{"formula": "bilayer of GaSe-type GaInS2 (S-In-Ga-S from the bottom) on PtSe2 in AbC CaaC stacking", "case": "stacking sequence read from the bottom up, capital letters denote anions, lattice-matched by strain", "xc": "optB86b-vdW", "remark": "not checked against measurements; sensitive to the choice of valence shells", "energy relative to AbC AbbA stacking [meV per unit cell]": 81.40, "perpendicular distance between facing atomic planes of neighbouring layers [angstrom]": 3.653}
{"formula": "a-InGaZnO (In:Ga:Zn = 1:4:1)", "case": "O atom (bonded to 2 Ga and 2 Zn; 2.81 Å from the defect) at an O vacancy holding one H (charge +1; as H on metal; the missing O was bonded to 2 Ga and 1 Zn; nearest metals Ga at 1.9 Å, Ga at 1.9 Å, Zn at 2.3 Å, Zn at 3.6 Å and Zn at 3.7 Å)", "xc": "r²SCAN", "remark": "not checked against measurements; a learned potential made the glass; without the cell's charged background, about 0.2 eV higher per unit of positive charge; with the core hole its sign may differ", "initial-state ΔBE(O 1s) vs. the O mean in the defect-free film [eV]": 0.45, "O 1s BE shift (initial state only, same atom, defective minus pristine) [eV]": 0.38}
{"formula": "SiH2(NHtBu)2 adsorbed on a free monolayer of WSe2", "case": "coverage 0.66 × 10¹⁴ cm⁻², molecular state", "xc": "rev-vdW-DF2//r2SCAN+rVV10", "remark": "not checked against measurements", "Ead (negative values indicate attraction to the surface) [eV]": -0.60}
{"formula": "AsGa", "sg": "F-43m, No. 216", "case": "ordered substitutional alloy with Bi occupying 1/8 of the As sites, electrically neutral F-43m cell of Ga8As7Bi, tensile test along [111], fully relaxed apart from the imposed strain", "xc": "r²SCAN", "remark": "not checked against measurements; earlier instabilities weren't tested", "ideal strength in tension (first peak of the true stress vs. strain curve) [GPa]": 11.4, "engineering strain corresponding to the ideal tensile strength [%]": 15, "change in ideal tensile strength relative to the pure host [%]": -13.0}
{"formula": "MgZnO2, Pmc2₁ phase, with 6.25% of O replaced by Cl (2.6 × 10^21 cm^-3)", "case": "ordered alloy, periodic array of neutral dopants, site beside 2 Mg and 2 Zn, at the undoped r2SCAN lattice, site symmetry m, no spin-orbit coupling", "xc": "r²SCAN", "remark": "the same calculation in HSE06 missed its lab check; another form is close in energy, and other methods may prefer it", "optical effective mass along a of the undoped host in the rigid-band approximation at the same electron concentration [m₀]": 0.591, "optical effective mass along b of the undoped host in the rigid-band approximation at the same electron concentration [m₀]": 0.612, "m*_opt ∥ c (undoped host, rigid bands, same n) [m₀]": 0.599}
{"formula": "Ag", "sg": "Fm-3m", "case": "free-standing 0.71 nm thick (111) film, 3 atomic layers, with 6.9 N atoms/nm² adsorbed in an ordered layer on the top face, 300 K, current along [10-1]", "xc": "RPBE on rescaled r2SCAN geometries", "remark": "not checked against measurements", "ballistic Landauer conductance per unit width at μ − EF = -0.2 eV [G₀/nm]": 3.88, "ballistic Landauer conductance per unit width at μ − EF = -0.1 eV [G₀/nm]": 3.75, "ballistic Landauer conductance per unit width at μ − EF = +0.1 eV [G₀/nm]": 3.41, "ballistic Landauer conductance per unit width at μ − EF = +0.2 eV [G₀/nm]": 3.52}
{"formula": "hydroxylated α-Al2O3(0001), with 15.3 bridging OH per nm²", "case": "C atom (in C2H5Al; bonded to 2 H and Al) of the adsorbed product of the step O-AlMe2* + O → O-AlMe(CH2)* + OH (earlier: AlMe3 monomer binds at O-H and loses Me as CH4), coverage 0.73 per nm²", "xc": "r2SCAN on r2SCAN+rVV10 geometries", "remark": "the product may have lower forms", "Bader charge on C in the ground state [e]": -0.71, "local spin moment ms(C) in the ground state [μ_B]": 0.43}
{"formula": "SiO2 on a Si(001) substrate (model #3)", "case": "Si dangling bond (backed by three Si, a centre of the Pb family) near the interface, 0.9 Å into the Si from interface 1, total charge 0, reaction: Si-H + HF → Si-F + H2", "xc": "r²SCAN", "remark": "one path at one site in one model; the products have a lower arrangement; not checked against measurements", "backward barrier [eV]": 1.95, "reaction energy [eV]": -0.42}
{"formula": "densified SiO2 glass", "case": "reaction Si-O + H2 → Si-H + H-O of one molecule with one Si-O bond, site selected as typical, Si–O distance 1.63 Å, first shell of 4 O for the attacked Si and 2 Si for the leaving O, Si–O–Si = 131°", "xc": "r2SCAN on r2SCAN+rVV10 geometries", "remark": "the same calculation in r2SCAN+rVV10 missed its lab check on reaction energies; the glass is a bond-switching model", "ΔEr with respect to the isolated gas molecule and the empty glass host (exothermic if < 0) [eV]": 1.89}
{"formula": "the aqueous cleavage of the Hf-O bond of Hf(OSiH3)2(OH)-OSiH3 (a cluster model of a silicate of Hf) by HF with H3O⁺", "case": "3 further explicit waters, etchant at 1 mol/L, its parts already together, a second alternative to the lowest path found, a path on which the metal first binds the new group", "xc": "ωB97M-V/SMD//B3LYP-D4", "remark": "this method missed its lab check; the metal has fewer neighbors than in many solids, so may react far more easily than its film; the metal may hold too few waters; ωB97M-V's barriers on metals are below measured ones; forms with a further bridge, which can be much lower, were left out", "ΔG‡ at 25 °C (maximum rise in G from the reactants or any prior minimum) [kJ mol⁻¹]": 36.5}
{"formula": "a-InGaZnO (In:Ga:Zn = 1:2:1)", "case": "Ga atom (with a share of the trapped electrons; neighbours O at 1.91, 1.92 and 1.93 Å; nearest metal Ga at 2.57 Å; 1.44 Å from the defect) at an O vacancy (charge 0; the missing O was bonded to 1 In and 2 Ga; nearest metals Ga at 1.4 Å, Ga at 1.5 Å, In at 3.3 Å, In at 3.4 Å and Ga at 3.5 Å)", "xc": "r²SCAN", "remark": "such values missed their lab check; a learned potential made the glass; includes a lasting rearrangement of the glass", "⁷¹Ga quadrupolar coupling constant C_Q [MHz]": 25.1, "ηQ": 0.78}
{"formula": "reaction SiH4* + F* → SiH3* + HF* on Mo(321) precovered with 10.8 F per nm²", "case": "lateral cell area: 1.11 nm²", "xc": "harmonic transition-state theory on rev-vdW-DF2", "remark": "this method missed its lab check on clean surfaces' barriers; the layer rearranges into a higher form than its reference, and a lower one may exist", "common logarithm of the rate constant of the back reaction in s⁻¹ per site, at 300 °C and unit coverages": 3.9}
{"formula": "a-InGaZnO4 with OH (reconstructed), OH → F at 3.4 nm⁻²", "case": "recoil ejection of InF from the surface, outward normal kick, whole InF moiety, anchored by 4 In-O and 1 In-F bonds, In 1.99 Å below the highest atom, 1.16 nm² cell, 0 K", "xc": "r2SCAN molecular dynamics", "remark": "not checked against measurements; may be off, as the trajectory didn't conserve energy well; a learned potential made the glass", "est. post-escape outward K.E. of InF2(OH) (recoil energy 8.959 eV) [eV]": 0.09}
{"formula": "cubic Cu", "sg": "Fm-3m, No. 225", "case": "decohesion at a (100) layer of silicon atoms substituting for copper, Si areal density 3.92 nm⁻², i.e. 1 per 4 in-plane primitive cells, uncharged cell, interlayer spacing 1.79 Å at the cut", "xc": "r2SCAN+rVV10 on r2SCAN geometries", "remark": "not checked against measurements", "rigid ΔW_sep per Si atom (doped minus pure crystal) [eV]": -0.29, "rigid-block cohesive strength estimated at the separation of maximum traction in r2SCAN [GPa]": 24.6, "peak traction change Δσ_max/σ_max,0 relative to the pure crystal (estimated at the r²SCAN peak opening) [%]": -2.7}
{"formula": "TiN(111) with a full monolayer of NH in the next-layer N positions", "case": "reaction N-H* + SiH2Cl2 → N-SiH2Cl* + HCl (first ligand exchange), lateral cell area of 0.93 nm²", "xc": "transition-state theory on rev-vdW-DF2//r2SCAN+rVV10", "remark": "r2SCAN+rVV10 missed its lab check on barriers", "log10 of the reaction rate per free site in s⁻¹ from the gas at 1 Torr and 100 °C": -2.4, "log10 of the reaction rate per free site in s⁻¹ from the gas at 1 Torr and 200 °C": -1.7, "log10 of the reaction rate per free site in s⁻¹ from the gas at 1 Torr and 300 °C": -1.2, "log10 of the reaction rate per free site in s⁻¹ from the gas at 1 Torr and 400 °C": -0.8, "log10 of the rate constant in s⁻¹ from the adsorbed state at 100 °C": 4.9, "log10 of the rate constant in s⁻¹ from the adsorbed state at 200 °C": 6.3}
{"formula": "gas-phase TS for protolytic formation of Ga(NH2)3 from Ga(C2H5)(NH2)2 and NH3 with release of C2H6", "case": "via the spin-singlet route", "xc": "ωB97X-D3(BJ)", "length of the forming H–C bond [angstrom]": 1.44, "H–C Mayer bond order (forming bond)": 0.43}
{"formula": "GaN", "sg": "P63mc", "case": "ordered alloy with Ge on 1 of 8 Ga sites, wurtzite structure, neutral Ga7GeN8 cell of symmetry P3m1, in tension along [0001], other stresses relaxed", "xc": "RPBE", "σ_true (tension, ε = 13.8%) [GPa]": 20.6, "σ_true (tension, ε = 15%) [GPa]": 19.8}
{"formula": "Au/Al(100), single adatom at a close-packed step", "xc": "r2SCAN+rVV10", "remark": "this method missed its lab check on metal adatoms", "atomic adsorption energy at the ascending step edge, relative to the free atom (negative if bound) [eV]": -4.468}
{"formula": "gaseous HfBr(NMe2)", "case": "name: bromo(dimethylamido)hafnium", "xc": "G0W0@ωB97X-D3(BJ)//ωB97X-D3(BJ)", "remark": "not checked against measurements; the spin-orbit correction may lower a closed shell slightly too much", "electron binding energy of occupied level 1, numbered downward from the highest with degenerate levels taken together [eV]": 6.7, "electron binding energy of occupied level 2, numbered downward from the highest with degenerate levels taken together [eV]": 9.3, "electron binding energy of occupied level 3, numbered downward from the highest with degenerate levels taken together [eV]": 10.6, "electron binding energy of occupied level 4, numbered downward from the highest with degenerate levels taken together [eV]": 10.7, "electron binding energy of occupied level 5, numbered downward from the highest with degenerate levels taken together [eV]": 11.5, "electron binding energy of occupied level 6, numbered downward from the highest with degenerate levels taken together [eV]": 12.3}
{"formula": "gas-phase insertion Pt(CH3)3Cp + SiF2 → Pt(SiF2CH3)(CH3)2Cp", "xc": "ωB97X-D3(BJ)", "net atomic charge of Pt in the product from Hirshfeld population analysis [e]": 0.40, "net atomic charge of Si in the product from Hirshfeld population analysis [e]": 0.36}
{"formula": "Si4O5N2 on Si(001)", "case": "Si atom (bonded to 4 Si at 2.34 to 2.37 Å; 2.6 Å from the defect's centre; 7.5 Å into the Si from the other interface) at interstitial H (charge -1; 7.9 Å into the Si from the interface) in a stack", "xc": "HSE06 ΔSCF", "remark": "atoms' shifts narrowly missed their lab check; one small model of the interface; the frozen core made Si's shifts 12% too large in test molecules", "change in the same atom's Si 2p binding energy on introducing the defect [eV]": -0.62}
{"formula": "MoCl5(g) + 3/2 Si3H8(g) → MoSi2(s) + 5/2 SiCl2(g) + 6 H2(g)", "xc": "RPBE//rev-vdW-DF2", "remark": "this method missed its lab check, putting depositions too far uphill", "electronic contribution to the reaction energy [eV]": -1.42, "ΔG_rxn (200 °C, each gas at 1 bar) [eV]": -4.96, "ΔG_rxn (300 °C, each gas at 1 bar) [eV]": -5.61, "ΔG_rxn (400 °C, each gas at 1 bar) [eV]": -6.28}
{"formula": "a free-standing (110) film of 6 cation layers cut from tetragonal (P42/nmc) HfO2", "case": "indexed on a 3.6 × 3.6 × 5.2 Å cell, with 1 NH3 taken up on each face per 26 Å² cell", "xc": "one-shot HSE06 on r2SCAN+rVV10 orbitals and geometries", "remark": "not checked against measurements; it may have no barrier to the lower form; sensitive to the arrangement of H; only metastable; the k-mesh can miss a band edge", "χ (bulk CBM, two-surface average) [eV]": 1.11}
{"formula": "a bilayer of GaSe-type GaInS2 (S-In-Ga-S from the bottom) on SnS2 sliding from AbC AccA to AbC BaaB stacking", "case": "sites lettered from the bottom, anions in capitals, strained to a common lattice", "xc": "r2SCAN+rVV10", "remark": "not checked against measurements; the shear stress is rough", "peak τ along the sliding path out of AbC AccA stacking [MPa]": 322}